First-principles data

The 17 O atoms (those within 4 Å of the defect) at an O vacancy holding two H (charge 0; as two H on metals; the missing O was bonded to 2 Ga and 2 Zn; nearest metals Ga at 1.8 Å, Zn at 2.1 Å, Ga at 2.7 Å, Zn at 2.7 Å and Zn at 3.6 Å) in low-density amorphous InGaZnO₄ (5.24 g/cm³) was studied in r2SCAN (remark: not checked against measurements; a learned potential made the glass; includes a lasting rearrangement of the glass), where its mean initial-state O 1s binding-energy shift (relative to the same atoms without the defect) equals -0.20 eV.